Calculations on hcp zinc (space group P63/mmc) (crystal structure from r2SCAN) with DFT-r2SCAN yield a v_F (Fermi-surface average) of 16.4 ×10⁵ m/s.
Calculations on a surface Cu atom (bonded to 9 Cu, and to Br and Hf of the adsorbate; 0.1 Å above the adsorbate-free surface's top heavy atom; one of 2 alike) beside intact adsorbed HfBr4 on bare Cu(111) (coverage 1.14 per nm²) with r2SCAN+rVV10 yield a shortest Cu-Cu bond distance of 2.52 angstrom, an upper end of the Cu–Cu bond-length range of 2.63 angstrom, a Cu(surface)-Br(adsorbate) bond distance of 2.61 angstrom and a Cu(surface)-Hf(adsorbate) bond distance of 3.23 angstrom.
With PBEsol + Boltzmann transport with a constant mean free path, we obtain for LuCuSn (space group P63mc) (r2SCAN structure) (remark: not checked against measurements) an orbital contribution to the transverse MR ratio (3-axis avg., B·λ = 100 T·nm) of 0.83 %, an orbital contribution to the transverse MR ratio (3-axis avg., B·λ = 1000 T·nm) of 56 %, an orbital Δρ_∥/ρ_0 averaged over three axes at Bℓ = 100 T·nm of 0.13 % and an orbital Δρ_∥/ρ_0 averaged over three axes at Bℓ = 1000 T·nm of 4.7 %.
Calculations on the CsCl-type RuAl(110) / 6 atomic planes of rock-salt TiN(001) / CsCl-type RuAl(110) junction (written from the bottom layer up, lattice-matched with 7:10:7 surface cells, strains up to 0.9%, close-packed rows misoriented by 9° at the lower interface and 9° at the upper) with DFT-r2SCAN (remark: an idealized interface) yield a vertical distance between the facing atomic planes of TiN and the RuAl below it of 2.42 angstrom, a smallest aluminum-nitrogen distance between the lower RuAl and the TiN of 2.42 angstrom, a smallest aluminum-titanium distance between the lower RuAl and the TiN of 2.78 angstrom, a smallest ruthenium-nitrogen distance between the lower RuAl and the TiN of 2.11 angstrom and a smallest ruthenium-titanium distance between the lower RuAl and the TiN of 2.25 angstrom.
Calculations on silicon–carbon bond cleavage by HF under aqueous conditions for SiC or SiCO modeled as the cluster SiF3-CH(SiH3)2 (plus 3 explicit H2O, etchant conc. 1 M, proceeding associatively on a path other than the lowest found) with PBE0-D3(BJ)/SMD//B3LYP-D4 (remark: this method missed its lab check) yield an effective activation Gibbs energy at 25 °C (maximum rise above the lowest preceding minimum, reactants included) of 158.0 kJ/mol.
Calculations on a lithium atom occupying a carbon lattice site in 3C-silicon carbide (relaxed off-site Li, interstitial–vacancy-like configuration, defect charge +3) with DFT-PBEsol (remark: from a small supercell, whose images affect the defect strongly) yield an interatomic distance between Li and the 7th nearest of the silicon atoms neighboring it or its starting position of 3.74 angstrom and a radial force constant for the 7th shortest Li–Si contact (counting Si atoms neighbouring Li or its unrelaxed site) of -0.1 eV/Å².
Calculations on the etch step H(g) → H (on its neighbour Ge), with the surface's Si-Ge parted (the first reaction of H• near the Si-Ge back bond of (*Ge)2(*SiH)SiH; Ge in place of two of the site's Si neighbours) on (2×1) Si(100) with H on every dimer atom, one each (surface area of 1.18 nm² per cell) with r2SCAN+rVV10 yield a d_Ge-H (new bond, product) of 1.56 angstrom.
With r2SCAN+rVV10//rev-vdW-DF2, we obtain for AlF adlayer on the Ir(111) surface (in-plane cell area 1.03 nm²) (remark: not checked against measurements) a mean adsorption energy (per adsorbate, negative for favorable adsorption) at a surface density of 14.5 nm⁻² of -3.83 eV and a mean adsorption energy (per adsorbate, negative for favorable adsorption) at a surface density of 15.5 nm⁻² of -3.65 eV.
With HSE06 ΔSCF, we obtain for an O atom (bonded to 2 Si at 1.63 to 1.65 Å with an angle of 132°; 3.4 Å from the defect's centre; 1.7 Å into the amorphous SiO2 from the interface) at an O vacancy (charge 0; 0.3 Å into the Si from the interface) in a stack of SiO2 on Si(001) under 1.5% biaxial tension (remark: atoms' shifts narrowly missed their lab check; one small model of the interface) an O 1s core-electron binding energy shift (ΔCEBE), zeroed at the interior average of the amorphous SiO2 film without the defect of -0.78 eV.
Calculations on gaseous SiOI (name: iodooxosilicon) with CCSD(T)//ωB97X-D3(BJ) yield an IE_ad of 8.65 eV.
Calculations on F on O's site in cubic Y2O3 (space group Ia-3) (charge 0, spin 1/2, about C1 symmetry, nucleus: Y with 5 O at 2.21 to 2.37 Å and 1 F at 2.60 Å, with the most spin) with DFT-HSE06 (remark: hardly checked against measurements for such a metal; this charge is never the stable one; the orbital term is left out, and may be large; the isotropic part lacks core polarization) yield a ⁸⁹Y isotropic hyperfine coupling constant of -67.4 MHz and an anisotropic ⁸⁹Y hyperfine parameter b (A∥ = a + 2b) of -2.97 MHz.
With DFT-HSE06, we obtain for N_Se in free-standing monolayer 1T-SnSe2 (remark: such sites, shapes and spins missed their lab check) a net magnetic moment from spin at q = 0 of 1 Bohr magnetons, a nearest-neighbour N–Sn distance in charge state 0 of 2.22 angstrom, a net Bader charge of N in the 0 charge state of -1.09 e, a net magnetic moment from spin at q = -1 of 0.0 Bohr magnetons, a nearest-neighbour N–Sn distance in charge state -1 of 2.11 angstrom and a net Bader charge of N in the -1 charge state of -1.46 e.